[vdW-DF2] AlCl3 in R-3, P = 6 GPa: computed energy gap = 5.00 eV
[r²SCAN] Li3O4Ta in C2/m, (001) plane strained biaxially by +1%: lowest zone-center optical phonon frequency (negative if imaginary) = 84.71 cm^-1, mean high-frequency relative permittivity = 3.698, n_avg (long-wavelength limit, mean over directions) = 1.923